Calculated properties

## α-cristobalite SiO2(101) with 4.9 single silanols per nm², loss peak (mostly the O-H stretch of hydrogen-bonded OH bonded to Si) in the infrared difference spectrum (after less before, reacting groups only, field normal to the surface, 20 cm-1 line width) of the step O-HfCl3* + HCOOH → O-HfCl2(O2CH)* + HCl (earlier: HfCl4 binds at O-H and loses Cl as HCl), 1.6 nm² cell
r2SCAN+rVV10 results
remark: not checked against measurements; the product may have lower forms
IR int. loss (normalized per cell, height-matched single line): 110 km/mol